According to HSE06+D3(BJ), ordered In₀.₅Ga₀.₅Te₀.₂₅Se₀.₅S₀.₂₅ (space group Pm) (remark: doubtful: it includes the strain energy of another functional's geometry) has an energy of mixing from In4TeSe2S and Ga4TeSe2S in the Pm structure of 20.04 meV/atom. At the DFT (r2SCAN) level, InGa3TeSe2S (space group Pm) (remark: doubtful: it includes the strain energy of another functional's geometry) shows an energy of mixing from In4TeSe2S and Ga4TeSe2S in the Pm structure of 27.16 meV/atom.